{"formula": "cubic Pd2Al3Sn", "sg": "Pn-3m, #224", "xc": "HSE06", "remark": "doubtful", "PdAl2–PdSn2 mixing energy (Fm-3m endmembers as reference) [meV per atom]": 5.180}